Simulation summary

According to rMGGAC, MgAs2O6 (P-31m) (remark: doubtful) has a directionally averaged hole effective mass (harmonic mean) of 3.241 m_e.